Computed values

dehydrated amorphous SiO₂ with strained, exposed Si sites and 1.4 free OH/nm², C atom (bonded to H and 2 C; one of 5 alike) of intact adsorbed aniline, θ = 0.69 nm⁻² | r2SCAN on r2SCAN+rVV10 geometries (remark: one small patch, and a learned potential made the glass; the surface is metastable, as it has a lower form) | Bader atomic charge q(C) in the electronic ground state: 0.13 e | net Bader charge of the core-ionized carbon atom, core-hole charge included: -1.21 e | extra electrons in the adsorbate's Bader volumes with the core hole relative to the ground state (overestimate of charge transfer): 0.09 | peak-to-peak variation of the initial-state carbon 1s shift among like atoms: 0.36 eV
the gas-phase dissociative ionization e⁻ + Co(C2Me2)(CO)(NO) → Co(C2Me2)(NO)⁺ + CO + 2 e⁻, C2Me2: 2-butyne | r2SCAN-D4//ωB97X-D3(BJ) (remark: not checked against measurements; a ground state's spin is unsure) | thermodynamic energy threshold E_thr at 0 K: 8.90 eV
gas-phase oxygen atom transfer reaction RhCl(PF₃) + N₂O → RhOCl(PF₃) + N₂ | ωB97X-D3(BJ) | entropy change of the reaction at 298 K and 1 bar: 7.3 J/(mol K) | zero-point energy correction to the reaction enthalpy: -7.5 kJ/mol
clean (110) facet of W, reaction [C4H4S]* + Mo(CO)6 → [C4H4S]Mo(CO)5* + CO at a full inhibitor layer of thiophene (bound by thiophene → C4H4S*; 2.7 per nm²), lateral cell area: 1.48 nm² | r2SCAN+rVV10 (remark: not checked against measurements; the top may be a constrained point on the way into the layer) | energy of the transition state with respect to the separated reactants: 0.11 eV
amorphous HfO₂ with 6.7 OH/nm², tetrakis(dimethylamido)hafnium adsorbed on a full inhibitor layer of methanesulfonic acid (bound by MeSO3H + OH* → CH3SO3* + H2O; 4.2 per nm²), less one molecule per cell,, lateral cell area: 1.19 nm² | transition-state theory on optB88-vdW//r2SCAN+rVV10 (remark: not checked against measurements; one patch of a glass that a learned potential made; the reference layer relaxed to a lower form; with estimated vibrations) | activation energy of non-dissociative desorption at 250 °C (Arrhenius): 0.99 eV | base-10 logarithm of the rate constant for desorption of the intact molecule in s⁻¹ at 150 °C: 7.2 | base-10 logarithm of the rate constant for desorption of the intact molecule in s⁻¹ at 250 °C: 9.5 | base-10 logarithm of the rate constant for desorption of the intact molecule in s⁻¹ at 350 °C: 11.0
stack of Al2O3 on In-terminated InP(001), interface 1, the upper cation-terminated (001) face of InP against Al2O3 | HISS (remark: one small model of the interface; the same calculation in HSE06 missed its lab check) | valence band discontinuity, Ev(InP) − Ev(amorphous Al₂O₃): 2.18 eV | conduction-band discontinuity ΔEc, amorphous Al₂O₃ minus InP: 2.63 eV
gas-phase dissociative electron attachment e⁻ + GaMe(dmae) → GaMe + dmae⁻, dmae: 2-dimethylaminoethoxo | PBE0-D3(BJ)//ωB97X-D3(BJ) (remark: not checked against measurements) | thermodynamic energy threshold E_thr at 0 K: 1.13 eV
amorphous In-Ga-Zn oxide (In:Ga:Zn = 2:2:1), O atom (bonded to 3 Ga at 1.87 to 1.93 Å), defect-free, quenched sample 8 | LAK on r2SCAN geometries (remark: such values missed their lab check; a learned potential made the glass) | nuclear quadrupole coupling constant C_Q of ¹⁷O: 5.56 MHz
cubic Y2O3 in Ia-3, interstitial H, charge +1, C1 symmetry, local vibrational mode: the 2nd highest of 3, a bend or wag of H across its bond to O | HSE06 at r2SCAN's lattice | vibrational frequency in the harmonic approximation: 1027 cm^-1
β-Ga2O3 in C2/m, C on O's site next to N on O's site, in its lowest form at each charge | DD-r2SCAN (remark: not checked against measurements) | relaxation volume in charge state +1 with the Fermi level at the valence band maximum: 6.0 Å^3 | ΔV_rel (q = +1, EF = EC): 13.2 Å^3 | sensitivity of the defect formation energy to biaxial tensile strain in the (001) plane, charge state +1, electron chemical potential at the VBM: -50 meV/% | ∂E_form/∂ε for [100] uniaxial loading with free lateral relaxation, tensile strain positive, charge +1, Fermi energy at the VBM: 49 meV/%
[BOF(OH)₂]²⁻(aq), four-coordinate tetrahedral, total spin 0 | B3LYP-D4/C-PCM with no outer waters | B-F distance: 1.560 Å | bond distance between boron and the oxo oxygen: 1.378 Å | B–O(hydroxide) bond distance: 1.507 Å
3C-SiC | PBEsol (partly with r2SCAN force constants) + Boltzmann transport (3- and 4-phonon and isotope scattering) (remark: only informally compared with measurements) | lattice thermal conductivity (T = 300 K, boundary mean free path Λb = 20 nm): 37.4 W/m-K | lattice thermal conductivity (T = 300 K, boundary mean free path Λb = 100 nm): 113 W/m-K | lattice thermal conductivity (T = 300 K, boundary mean free path Λb = 1000 nm): 278 W/m-K
WO₃ in P2₁/c, Mo atom occupying a W lattice site (Mo_{W}) | HSE06 (remark: less sure for a partly filled d or f shell; the carriers may be the host's own; a charge may not be stable; the host's gap is unsure) | E(2+/0) - E_VBM: 0.73 eV | E_CBM - E(2+/0): 2.39 eV
the gas-phase ion-pair formation e⁻ + SnF3Cl → SnF3⁺ + Cl⁻ + e⁻ | CCSD(T)//ωB97X-D3(BJ) (remark: not checked against measurements) | thermodynamic energy threshold E_thr at 0 K: 10.20 eV
isolated neutral Cu–Sn atom pair, zero of energy at infinitely separated atoms, lowest electronic state obtained | scalar-relativistic ωB97M-V (remark: not checked against measurements) | energy relative to the separated atoms at R = 2.2 Å: -1.636 eV
the reaction acac* + CH3CH2OH* → Hacac* + CH3CH2O* on Mo(110), Hacac: acetylacetone (enol), acac: acetylacetonate | harmonic transition-state theory on rev-vdW-DF2 (remark: this method missed its lab check on barriers) | log10 of the reverse rate coefficient in s⁻¹ per surface site at 300 °C, for unit coverages of the reacting species: 9.2
nitrogen ingress at the Al/Sc-terminated (111) face of Al₃Sc, N overlayer of areal density 4.6 nm⁻² (4 atoms per cell), most weakly held atom penetrating from its optimal site no more than 2.15 Å beneath the surface to its optimal site 2.15 to 4.3 Å beneath it, remainder left adsorbed | RPBE + harmonic transition-state theory on rescaled rev-vdW-DF2 geometries and vibrations (remark: not checked against measurements) | log10 k (k in s⁻¹) at 200 °C: -1.7 | log10 k (k in s⁻¹) at 300 °C: 0.9 | log10 k (k in s⁻¹) at 400 °C: 2.7
unsupported w-AlN(11-20) film (P6_3mc, 10 cation layers), after adsorption of 3 HF per 27 Å² on each of the two surfaces | one-shot HSE06 on r2SCAN+rVV10 orbitals and geometries (remark: this method missed its lab check; sensitive to the arrangement of H; the k-mesh can miss a band edge) | average bulk-referenced IP of the two surfaces: 7.70 eV
t-Hf₀.₅Zr₀.₅O₂ (110) slab in vacuum (P42/nmc, 8 cation layers), hkl relative to a 3.6 Å × 3.6 Å × 5.2 Å cell, alternating Hf and Zr cation planes, each surface covered with 2 H₂O per 26 Å² cell | r2SCAN+rVV10 (remark: not checked against measurements; it may have no barrier to the lower form; only metastable) | mean cation–O bond length for 4-coordinate O at the surface: 2.23 Å | mean Bader charge qB of μ_4-O at the surface: -1.33 e | mean surface M–(μ_2-OH) distance: 2.22 Å | mean net Bader charge of OH bridging 2 cations at the surface: -0.68 e
hexafluoroacetylacetone (enol) adsorbed on bare Si(100), with buckled dimers (p(2×2)), associative (non-dissociative) adsorption at 0.85 nm⁻² | r2SCAN+rVV10 | closest bonding distance of adsorbate C to surface Si: 1.95 Å | closest bonding distance of adsorbate O to surface Si: 1.70 Å | largest Δr(C–C) upon adsorption: 0.137 Å | largest-magnitude change in C-O bond length on adsorption (signed): 0.129 Å | largest-magnitude change in O-H bond length on adsorption (signed): -0.045 Å
addition channel of the gas-phase MoOCl₄ + N₂H₄ reaction leading to Mo(NH₂NH)(OH)Cl₄ | ωB97X-D3(BJ) | H–N distance in the product (broken bond): 4.14 Å | Mayer's bond order for the ruptured hydrogen-nitrogen bond in the reaction product: 0.00 | length of the new molybdenum–nitrogen bond in the reaction product: 2.05 Å | product Mayer bond order for the newly created Mo–N bond: 1.53 | length of the new hydrogen–oxygen bond in the reaction product: 0.97 Å | product Mayer bond order for the newly created H–O bond: 0.91
4-layer MoS₂ with AbA BcB CaC AcA stacking, stacking order: bottom → top, anions: uppercase | HSE06 on r2SCAN+rVV10 geometries (remark: not checked against measurements) | layer 1 character of the conduction-band minimum (bottom layer = 1): 100 % | layer 2 character of the conduction-band minimum (bottom layer = 1): 0.00 % | layer 3 character of the conduction-band minimum (bottom layer = 1): 0.00 % | layer 4 character of the conduction-band minimum (bottom layer = 1): 0.00 %
clean (111) facet of Cu, tetrakis(dimethylamido)hafnium adsorbed on a full inhibitor layer of benzenethiol (bound by PhSH → C6H5S* + ½ H2; 5.4 per nm²), less one molecule per cell,, lateral cell area: 1.48 nm² | r2SCAN+rVV10 (remark: not checked against measurements) | adsorption energy for molecular (undissociated) adsorption, negative if favourable: -0.67 eV
monolayer h-BN, etch step ClF3(g) → ClF2 (near the surface, with no covalent bond to it) + F (on 1 B), where the ClF2 is held as an anion (ClF3 breaking its Cl-F bond), periodic slab with a lateral area of 1.35 nm² | r2SCAN+rVV10 (remark: not checked against measurements; a spin crossing wasn't calculated) | activation energy from the adsorbed state: 0.74 eV | energy of the transition state with respect to the infinitely separated reactants: 0.32 eV | reverse barrier: 0.42 eV | overall energy barrier (largest rise from any state to a later one): 0.74 eV